DFT results

| formula | space group | system | theory | result |
|---|---|---|---|---|
| tetragonal Ir3Si | I4/mcm | - | DFT-HSE06 | density of states within about 0.2 eV of the Fermi level 0.407 states/eV per atom |
| tetragonal Cd2GeSe4(101) | I-42m | 5.2 Å thick layer | DFT-HSE06 | computed band gap 2.97 eV |
| tetragonal AlCuNb(110) | I4mm | 16.2 Å thick layer | DFT-HSE06 | work function 4.17 eV |
| orthorhombic HgSr2AsSb(100) | Cmc21 | 4.6 Å thick layer | DFT-PBEsol | computed smallest direct gap 0.227 eV |